Q: What does r2SCAN ΔSCF on r2SCAN+rVV10 geometries give for an N atom (bonded to N, and to Hf of the surface) of intact adsorbed N2 on clean m-HfO<sub>2</sub>(001) (coverage 0.95 per nm²) (remark: its lab check passed, but had no case like this; the surface is metastable, as it has a lower form; less sure, as electrons probably drifted into a level that the hole pulls down)?
A: The N 1s BE (vs. E<sub>vac</sub> of the adsorbate-free surface, one-point calibration to experiment) is 408.50 eV.

Task: estimate the r2SCAN+rVV10 result for Mn diffusion along the coincidence interface of Cu(111) with two sheets of graphene (matched at 12:13 surface cells, rotated by 16.1°, graphene strained by -1.5% and -1.5%) (remark: the same calculation in r2SCAN missed its lab check; an idealized interface).
Answer: [-101] diffusion activation energy, migration plus any defect formation 1.23 eV, [1-21] diffusion activation energy, migration plus any defect formation 1.23 eV, minimum activation energy over directions, referenced to bulk diffusion -0.79 eV and segregation-corrected activation energy difference, Q<sub>gb</sub> + E<sub>seg</sub> − Q<sub>bulk</sub> (easiest direction) -0.86 eV

Task: estimate the r2SCAN result for Fe migration by the vacancy mechanism in ZrB2 (P6/mmm) (on Zr's site, paired with a vacancy of Zr).
Answer: net atomic charge of Fe from Bader analysis, lowest-energy state 0.88 e, Fe magnetic moment in the lowest-energy configuration 3.17 Bohr magnetons, defect relaxation volume in the ground state -8.4 Å^3, shortest Fe-B distance in the lowest-energy state 2.49 Å and shortest Fe-Zr distance in the lowest-energy state 3.13 Å

Q: What does rev-vdW-DF2 give for bond scission in AlH(CH<sub>3</sub>)<sub>2</sub>* giving AlH(CH<sub>3</sub>)* and CH<sub>3</sub>* on the Al-terminated (110) facet of Al<sub>3</sub>Ta bearing 17.2 Al adatoms per nm² (1.4 nm² cell) (remark: the barrier may be too high, as the path starts above the reactants' lowest state)?
A: The TS Al···C distance (bond cleavage) is 2.49 Å, the rigid-slab imaginary frequency at the first-order saddle point, given as a positive number is 93 1/cm, the Q<sub>ads</sub>^TS (Bader, net) is -0.90 e and the zero-point energy correction to the forward activation energy is -0.02 eV.

Q: What does DD-PBE0 on HSE06 geometries give for Cd<sub>Si</sub> in zinc-blende SiGe (No. 216) (an ordered alloy, charge 0, spin 1, about C3v symmetry, nucleus: Cd with 4 Ge at 2.50 to 2.60 Å, part of the defect, 2.6 Å from the atom with the most spin) (remark: the ground state is unsure; probably depends on the cell's size)?
A: The N↑ − N↓ in the atom's Voronoi cell is 0.172 electrons.

Q: What does harmonic transition-state theory on rev-vdW-DF2 give for the reaction Ti(CH3CH(CH2)CH3)CpCl2* → TiCpCl2* + CH3CH(CH2)CH3* on Al-terminated γ-TiAl(110) (remark: this method missed its lab check on barriers; a lower path, on which other bonds change too, may exist)?
A: The decadic logarithm of the forward rate coefficient in s⁻¹ at 200 °C is 5.0, the decadic logarithm of the forward rate coefficient in s⁻¹ at 300 °C is 6.5, the decadic logarithm of the forward rate coefficient in s⁻¹ at 400 °C is 7.6 and the base-10 logarithm of the per-site reverse rate constant in s⁻¹ at 300 °C and unit coverages is 0.4.

Q: What does optB88-vdW on rev-vdW-DF2 geometries give for an ordered monolayer of the carboxylic acid C19H38O2 (R-COOH → RCOO* + ½ H2, R = octadecyl) on uncoated NiAl(110) substrate (3.46 molecules per nm², 2 per cell) (remark: this kind of calculation missed its lab check; such changes were mostly too negative; noisy by about 0.05 eV)?
A: The work function change upon coating is -1.55 eV.

Q: What does HSE06 + transition-state theory with a kT/h prefactor give for an O vacancy near the interface of orthorhombic HfO2(100) on amorphous SiO2 (1.9 Å into the amorphous SiO2 from interface 1, total charge 0, reaction: Si-Si + H2O → Si-OH + H-Si) (remark: one path at one site in one model; the bonds that change differ from those named; not checked against measurements)?
A: The base-10 logarithm of the zero-point-corrected forward rate in s⁻¹ at 125 °C is -14.2, the base-10 logarithm of the zero-point-corrected forward rate in s⁻¹ at 400 °C is -2.9, the zero-point-corrected log10 of the reverse reaction rate in s⁻¹ at 125 °C is -8.9 and the zero-point-corrected log10 of the reverse reaction rate in s⁻¹ at 400 °C is 0.2.

Task: estimate the r2SCAN result for an O atom (bonded to 3 Zn; 2.80 Å from the defect) at an O vacancy holding one H (charge -1; as H on metal; the missing O was bonded to 1 Ga and 3 Zn; nearest metals Zn at 1.5 Å, Ga at 1.7 Å, Zn at 2.0 Å, Zn at 2.3 Å and Ga at 3.4 Å) in amorphous In-Ga-Zn oxide (In:Ga:Zn = 1:3:6) (remark: such values missed their lab check; a learned potential made the glass; metals trap two of the electrons, and in HSE06 such forms are almost never as stable as charge +1).
Answer: oxygen-17 quadrupolar coupling C_Q 4.39 MHz and electric-field-gradient (EFG) asymmetry η 0.08

Task: estimate the r2SCAN result for Ti<sub>Zn</sub> in zinc-blende ZnS (No. 216) (net spin 0 μB at charge +2 and 1 μB at charge +1).
Answer: offset ΔQ of the potential energy curve minima for charge states +2 and +1 1.82 amu^½ Å and largest atom displacement on changing charge state, +2/+1 0.08 Å

Task: estimate the r2SCAN result for an O atom (neighbours Ga at 1.85 Å (which has 4 O), Ga at 1.89 Å (4 O), Ga at 2.05 Å (5 O); 2.8 Å from the defect) at an O vacancy (charge +2; the missing O was bonded to 1 In and 2 Ga; nearest metals In at 2.1 Å, Ga at 2.2 Å, Ga at 2.4 Å, Ga at 3.0 Å and Ga at 3.7 Å) in a-InGaO (In:Ga = 1:2) (remark: such values missed their lab check; a learned potential made the glass; includes a lasting rearrangement of the glass).
Answer: oxygen-17 quadrupolar coupling C_Q -6.39 MHz and electric-field-gradient (EFG) asymmetry η 0.80

Q: What does binary-encounter-Bethe (BEB) theory on G0W0 levels//ωB97X-D3(BJ) give for gaseous NbOCl3 (name: trichlorooxoniobium) (remark: not checked against measurements)?
A: The electron-impact ionization rate constant (Maxwellian EEDF, T<sub>e</sub> = 2 eV) is 1.9e-16 m³/s, the electron-impact ionization rate constant (Maxwellian EEDF, T<sub>e</sub> = 3 eV) is 2.1e-15 m³/s, the electron-impact ionization rate constant (Maxwellian EEDF, T<sub>e</sub> = 5 eV) is 1.7e-14 m³/s and the electron-impact ionization rate constant (Maxwellian EEDF, T<sub>e</sub> = 10 eV) is 9.9e-14 m³/s.